Calculations on the gas-phase dissociative electron attachment e⁻ + SiMe3(NiPr2) → SiMe2(NiPr2)⁻ + CH3 with r2SCAN-D4//ωB97X-D3(BJ) (remark: not checked against measurements) yield a thermochemical threshold energy at 0 K of 2.73 eV.

With r2SCAN, we obtain for a-InGaZnO₄:O_i (charge 0, as a peroxide ion, with O bonded to Ga at 1.95 Å, In at 2.29 Å, and O bonded to Ga at 1.90 Å, Zn at 1.97 Å) (remark: a learned potential made the glass) a O-O bond length of 1.473 Å, a highest harmonic wavenumber of the defect's atoms, with the host held of 864 cm-1 and a mean Bader charge of that O of -0.71 e.

With transition-state theory on r2SCAN+rVV10, we obtain for the reaction Si2H6(g) → SiH3* + SiH3* (dissociative adsorption; SiH3 goes to the Ge atom and SiH3 to the Si atom) at neighbouring atoms of two dimers in one row (bare Si and bare Ge) on otherwise hydrogen-covered silicon (001)-(2×1) surface (2.36 nm² cell) (remark: this method missed its lab check on barriers) a log10 of the rate of crossing the barrier in s⁻¹ (from the gas at 1 Torr, per free site, 400 °C) of 2.1, a log10 of the rate of crossing the barrier in s⁻¹ (from the gas at 1 Torr, per free site, 600 °C) of 2.1, a log10 of the rate of crossing the barrier in s⁻¹ (from the gas at 1 Torr, per free site, 800 °C) of 2.1, a log10 of the rate of crossing the barrier in s⁻¹ (from the gas at 1 Torr, per free site, 1000 °C) of 2.1, a log10 of the rate constant of crossing the barrier in s⁻¹ (from the adsorbed state, 400 °C) of 9.5 and a log10 of the rate constant of crossing the barrier in s⁻¹ (from the adsorbed state, 600 °C) of 10.1.

Calculations on (CH₃)₃CNH₂/TaSi₂(101̄2) (Si-terminated) with optB88-vdW//rev-vdW-DF2 (remark: the same calculation in rev-vdW-DF2 missed its lab check) yield an adsorption energy (negative if bound) of -1.20 eV and a formation energy (against CH4(g), NH3(g) and H2(g)) of 1.40 eV.

Calculations on a Ga atom (neighbours O at 1.80, 1.83 and 1.87 Å; nearest metal Zn at 2.65 Å; 1.49 Å from the defect) with the most spin in its sphere at an O vacancy (charge +1; the missing O was bonded to 1 Ga and 2 Zn; nearest metals Ga at 1.5 Å, Zn at 2.1 Å, Zn at 2.2 Å, Ga at 2.9 Å and Ga at 3.2 Å) in amorphous Ga-Zn oxide (Ga:Zn = 1:1) with LAK on r2SCAN geometries (remark: a learned potential made the glass; this form is never the stable one in HSE06) yield a net s spin on the atom (in its PAW sphere) of 0.059 electrons, a net p spin on the atom (in its PAW sphere) of 0.079 electrons and a net d spin on the atom (in its PAW sphere) of 0.015 electrons.

With r2SCAN, we obtain for polar orthorhombic (Pca21) HfO2 with N on 3.12% of the anion sites and F on 3.12% of the anion sites (stress-free, Hf32O60N2F2 cell) (remark: not checked against measurements) a lattice constant a of 5.248 Å, a lattice constant b of 5.037 Å and a lattice constant c of 5.075 Å.

Calculations on the gas-phase reaction Al(acnac)3 → Al(acnac)2 + acnac (acnac: 4-methylamino-3-penten-2-onato) with a collision-limit estimate on ωB97M(2)//PBE0-D3(BJ) (remark: not checked against measurements; the program warned about an electronic state) yield a log10 of an upper bound on the high-pressure rate constant in s⁻¹ (200 °C) of -25.9, a log10 of an upper bound on the high-pressure rate constant in s⁻¹ (300 °C) of -17.5 and a log10 of an upper bound on the high-pressure rate constant in s⁻¹ (400 °C) of -11.6.

With rev-vdW-DF2, we obtain for the reaction cyclo[CH(SiI3)CHCHCHCH]* → cyclo[CH(SiI2)CHCHCHCH]* + I* on Si-terminated Mo3Si(110) a Si-I distance in the transition state (breaking bond) of 4.05 Å, a magnitude of the transition state's imaginary frequency (rigid slab) of 23 cm-1, a net Bader charge on the adsorbate in the transition state of -0.63 e and a zero-point correction to the forward barrier of -0.01 eV.

With HSE06, we obtain for the platinum interstitial in sapphire (Al₂O₃) (in its lowest form at each charge) (remark: not checked against measurements) a lowest principal value of the elastic dipole (positive if it expands the crystal) (charge 0) of 33.5 eV, a middle principal value of the elastic dipole (positive if it expands the crystal) (charge 0) of 36.5 eV and a highest principal value of the elastic dipole (positive if it expands the crystal) (charge 0) of 48.6 eV.

With r2SCAN, we obtain for the D513 Ni2Al3(11-20) / 7 atomic planes of Ta-terminated rock-salt TaN(111) / D513 Ni2Al3(11-20) junction (listed from the bottom up, matched at 4:16:4 surface cells, strained by up to 2.1%, close-packed rows parallel) (remark: an idealized interface) an interlayer spacing (between the lower Ni2Al3 and the TaN) of 2.19 Å, a shortest Al-N distance (between the lower Ni2Al3 and the TaN) of 3.53 Å, a shortest Al-Ta distance (between the lower Ni2Al3 and the TaN) of 2.64 Å, a shortest Ni-N distance (between the lower Ni2Al3 and the TaN) of 3.32 Å and a shortest Ni-Ta distance (between the lower Ni2Al3 and the TaN) of 2.51 Å.

With RPBE + transition-state theory with a kT/h prefactor, we obtain for a C_3≡Si• defect near the interface of SiO₂ on the polar faces of 4H-SiC (0.8 Å into the 4H-SiC from interface 1, the Si face, (0001), of 4H-SiC against SiO2, total charge 0, reaction: Si-H + H2O → Si-OH + H2) (remark: one path at one site in one model; not checked against measurements) a log10 of the zero-point-corrected forward rate per second (at 125 °C) of -8.9, a log10 of the zero-point-corrected forward rate per second (at 400 °C) of 0.2, a log10 of the zero-point-corrected reverse rate per second (at 125 °C) of -11.2 and a log10 of the zero-point-corrected reverse rate per second (at 400 °C) of -1.1.

With vdW-DF2, we obtain for HfCl4 adsorbed on W(110), with half a layer of O in threefold hollows (2×1) (coverage 0.88 per nm², intact) (remark: not checked against measurements; partly dissociated, with a bond stretched by over 18%; at best metastable, as a reacted form is lower in r2SCAN+rVV10) an adsorption energy (negative if bound) of -1.00 eV.

Calculations on an O atom (bonded to 2 In and 2 Zn; 2.73 Å from the defect) at interstitial H (charge -1; as H on metal; nearest metals Zn at 1.7 Å, In at 1.8 Å, Zn at 2.7 Å, Zn at 2.8 Å and Zn at 2.8 Å) in non-crystalline In-Zn oxide of metal composition In:Zn = 1:1 with LAK on r2SCAN geometries (remark: such values missed their lab check; a learned potential made the glass; usually not the lowest form at this charge) yield a quadrupole coupling C_Q of ¹⁷O of 2.80 MHz.

With r2SCAN+rVV10, we obtain for a Mo atom (in Cl2Mo; bonded to 2 Cl, and to 4 Mo of the surface) of the adsorbed product of the step MoCl3* → MoCl2* + Cl* (earlier: MoCl5 dissociates at its bond to Cl, then the fragment gives Cl to the face) on adsorbate-free Mo (110) facet (coverage 0.89 per nm²) (remark: the product may have lower forms) a shortest bond length Mo-Cl of 2.40 Å, a longest bond length Mo-Cl of 2.45 Å, a shortest bond length Mo-Mo (to the surface) of 2.32 Å, a longest bond length Mo-Mo (to the surface) of 3.23 Å and a height above the adsorbate-free surface's top heavy atom of 1.9 Å.

With transition-state theory on optB88-vdW//r2SCAN+rVV10 (no better than guessing on published processes), we obtain for the initial uptake of bis(cyclopentadienyl)cobalt after the inhibitor butanethiol (100 Pa; a layer with a one-molecule gap in each cell wherever it stays) on clean copper (111) versus OH-terminated amorphous SiO₂ (4.1 OH/nm²) (precursor at 10 Pa) (remark: r2SCAN+rVV10 missed its lab check on sticking probabilities; first steps on ideal surfaces, not a film's selectivity; one patch of a glass that a learned potential made; the slab has a lower form; this approach missed its lab check on selectivity; uptake on Cu(111) is rough) a log10 of the uptake rate on Cu(111) over that on SiO2 (150 °C) of -17.7 and a log10 of the uptake rate on Cu(111) over that on SiO2 (250 °C) of -15.5.

Calculations on a pair of neutral Ar and Bi atoms in vacuum (lowest electronic state found, head-on collision, by centre-of-mass energy) with scalar-relativistic Hartree-Fock (remark: not checked against measurements; lacks spin-orbit coupling, which matters here) yield a distance of closest approach (at 1 eV) of 2.820 Å, a distance of closest approach (at 3 eV) of 2.394 Å, a distance of closest approach (at 10 eV) of 1.874 Å, a distance of closest approach (at 30 eV) of 1.532 Å and a distance of closest approach (at 100 eV) of 1.186 Å.